DFT results

Crystal; Space group; Theory; Reflectance at 450 nm [%]; Reflectance at 550 nm [%]; Reflectance at 633 nm [%]; Reflectance at 650 nm [%]
Au2CuMn; I4/mmm, No. 139; DFT (r2SCAN); 59; 58; 62; 62
CuPt5Mn2; I4/mmm, No. 139; DFT (r2SCAN); 60; 58; 61; 60